First-principles data

compound	symmetry	functional	C13 [GPa]	C33 [GPa]	C44 [GPa]	Poisson's ratio νH in the Hill approximation	Vickers hardness predicted by an empirical model [GPa]	longitudinal wave velocity of the polycrystalline aggregate [km s⁻¹]
Al₃PAs₂	I4̄m2, No. 119	PBEsol	57.76	113.4	54.31	0.269	6.318	6.341